{"compound": "orthorhombic HfO6Sn2Ti", "space_group": "Amm2", "system": "in the Pb2HfTiO6 lattice", "method": "GGA-PBEsol", "lowest zone-center optical phonon frequency (negative if imaginary) [1/cm]": -112.0}
{"compound": "rhombohedral IrLi2O6Re", "space_group": "R3", "method": "SevenNet-0 (machine-learned potential)", "lowest zone-center optical phonon frequency (negative if imaginary) [1/cm]": 156.1}
{"compound": "hexagonal BaBiLi", "space_group": "P-6m2", "method": "GGA-PBE", "lowest zone-center optical phonon frequency (negative if imaginary) [1/cm]": 63.11}
{"compound": "tetragonal ordered In0.5Ga0.5N", "space_group": "P-4m2", "method": "GFN1-xTB (tight binding)", "lowest zone-center optical phonon frequency (negative if imaginary) [1/cm]": 103.1}
{"compound": "monoclinic Au7Zn", "space_group": "P2/m", "method": "MACE-MPA-0 (machine-learned potential)", "lowest zone-center optical phonon frequency (negative if imaginary) [1/cm]": 20.56}
{"compound": "Al5InN6", "space_group": "P31m", "method": "GGA-PBEsol", "lowest zone-center optical phonon frequency (negative if imaginary) [1/cm]": 168.2, "average high-frequency dielectric constant": 5.036, "n_avg (long-wavelength limit, mean over directions)": 2.244, "linear birefringence (e-ray index minus o-ray index)": 0.053}
{"compound": "trigonal Al3As2Sb", "space_group": "P3m1", "system": "-0.5% isotropic strain within the (0001) plane", "method": "r²SCAN", "lowest zone-center optical phonon frequency (negative if imaginary) [1/cm]": 39.46}
{"compound": "rhombohedral C2LuNb", "space_group": "R-3m", "method": "MACE-MPA-0 (machine-learned potential)", "lowest zone-center optical phonon frequency (negative if imaginary) [1/cm]": 126.4}
{"compound": "orthorhombic Al3N4Y", "space_group": "Cmmm", "method": "MACE-MPA-0 (machine-learned potential)", "lowest zone-center optical phonon frequency (negative if imaginary) [1/cm]": 120.3}
{"compound": "monoclinic AlInN6Sc4", "space_group": "C2/m", "method": "r²SCAN", "lowest zone-center optical phonon frequency (negative if imaginary) [1/cm]": 135.3, "average high-frequency dielectric constant": 8.137, "n_avg (long-wavelength limit, mean over directions)": 2.853}
{"compound": "2H-AsGa", "system": "[11-20] axis strained uniaxially by +3.6%", "method": "DFT-LDA", "lowest zone-center optical phonon frequency (negative if imaginary) [1/cm]": 54.45}
{"compound": "HfSeTe", "system": "two-dimensional (2D) nanosheet", "method": "PET-OMAD-S (machine-learned potential)", "lowest zone-center optical phonon frequency (negative if imaginary) [1/cm]": 89.90}
{"compound": "tetragonal F2HfN2Zr", "space_group": "P-4m2", "method": "GGA-PBEsol", "lowest zone-center optical phonon frequency (negative if imaginary) [1/cm]": 108.8, "average high-frequency dielectric constant": 6.439}
{"compound": "hexagonal close-packed Ru", "system": "shear strain of +2.25% between the [0001] and [1-100] directions", "method": "GGA-PBEsol", "lowest zone-center optical phonon frequency (negative if imaginary) [1/cm]": 199.4}
{"compound": "orthorhombic NbSi2Zr", "space_group": "Pmmm", "system": "at p = 2.5 GPa", "method": "PET-OMAD-S (machine-learned potential)", "lowest zone-center optical phonon frequency (negative if imaginary) [1/cm]": -68.49}
{"compound": "Pd2NiSi6", "space_group": "I4/mmm", "method": "PET-OMat-S (machine-learned potential)", "lowest zone-center optical phonon frequency (negative if imaginary) [1/cm]": 64.27}
{"compound": "rutile O2Sn", "space_group": "P42/mnm", "system": "+3% isotropic strain within the (001) plane", "method": "rigid-ion Morse (force field)", "lowest zone-center optical phonon frequency (negative if imaginary) [1/cm]": 165.2}
{"compound": "NaTi2CP", "space_group": "P4mm", "method": "MACE-MPA-0 (machine-learned potential)", "lowest zone-center optical phonon frequency (negative if imaginary) [1/cm]": 94.53}
{"compound": "monoclinic CdClInS2", "space_group": "P2/m", "method": "DFT-LDA", "lowest zone-center optical phonon frequency (negative if imaginary) [1/cm]": 23.18}
{"compound": "rhombohedral AuCrO2", "space_group": "R-3m", "system": "in the AgCrO2 lattice", "method": "SevenNet-l3i5 (machine-learned potential)", "lowest zone-center optical phonon frequency (negative if imaginary) [1/cm]": 102.9}
{"compound": "orthorhombic Br2Cs3Na3O2", "space_group": "Fmmm", "method": "SevenNet-0+D3(BJ) (machine-learned potential)", "lowest zone-center optical phonon frequency (negative if imaginary) [1/cm]": -49.76}
{"compound": "tetragonal C2SiW", "space_group": "P-4m2", "method": "SevenNet-0 (machine-learned potential)", "lowest zone-center optical phonon frequency (negative if imaginary) [1/cm]": 152.1}
{"compound": "tetragonal O5ReSc2", "space_group": "P4/n", "method": "GGA-PBEsol", "lowest zone-center optical phonon frequency (negative if imaginary) [1/cm]": -62.44}
{"compound": "tetragonal AgAl2Mn", "space_group": "P4/mmm", "method": "GGA-PBE", "lowest zone-center optical phonon frequency (negative if imaginary) [1/cm]": 70.44}